{"compound": "amorphous Hf48Ti22Al15La15 oxide", "method": "r²SCAN with HSE06's shift", "remark": "a learned potential made the glass", "theoretical Tauc gap energy E_T [eV]": 4.483, "RI at 633 nm": 2.090}
{"compound": "amorphous La₁₈.₁₈Hf₁₈.₁₈O₆₃.₆₄", "system": "oxygen interstitial, site mean, ε_F = ε_VBM, chemical potential taken from the total energy of the O₂ molecule", "method": "DFT (r2SCAN)", "remark": "the same calculation in HSE06 failed its lab check; a learned potential made the glass", "E_form for charge state +1 [eV]": 0.03, "E_form for charge state 0 [eV]": 0.06, "E_form for charge state -1 [eV]": 1.27, "E_form for charge state -2 [eV]": 1.88}
{"compound": "amorphous Si₀.₅₁Al₀.₃₉Zr₀.₁O₀.₉₂₁N₀.₅₈₉", "method": "r²SCAN+rVV10", "remark": "a learned potential made the glass; this method failed its lab check; its conductivities tend to be low", "harmonic (Allen-Feldman) thermal conductivity at 100 K [W/m·K]": 0.455, "harmonic (Allen-Feldman) thermal conductivity at 150 K [W/m·K]": 0.694, "harmonic (Allen-Feldman) thermal conductivity at 200 K [W/m·K]": 0.874, "harmonic (Allen-Feldman) thermal conductivity at 250 K [W/m·K]": 1.01, "harmonic (Allen-Feldman) thermal conductivity at 400 K [W/m·K]": 1.24, "harmonic (Allen-Feldman) thermal conductivity at 500 K [W/m·K]": 1.32}
{"compound": "amorphous 38.7SiO₂–26.5SrO–24.3TiO₂–10.5Al₂O₃ (mol%)", "method": "r²SCAN+rVV10", "remark": "a learned potential made the glass", "mean Born charge of Al [e]": 2.79, "mean Born charge of O [e]": -1.87, "mean Born charge of Si [e]": 3.22, "mean Born charge of Sr [e]": 2.53, "mean Born charge of Ti [e]": 3.89}
{"compound": "amorphous In₁₂Ge₈Te₈₀", "method": "DFT (r2SCAN)", "remark": "a learned potential made the glass", "static dielectric constant": 33.985}
{"compound": "amorphous 63SnO₂–32ZnO–5ZrO₂ (mol%)", "method": "r²SCAN with HSE06's shift", "remark": "a learned potential made the glass", "RI at 633 nm": 2.063}
{"compound": "amorphous Ta77La12Al11 oxide", "method": "r²SCAN+rVV10", "remark": "a learned potential made the glass", "volumetric mass density [g cm⁻³]": 7.11}
{"compound": "amorphous Sb₄₅Ge₁₉S₃₆", "method": "r²SCAN+rVV10", "remark": "a learned potential made the glass", "volumetric mass density [g cm⁻³]": 4.70}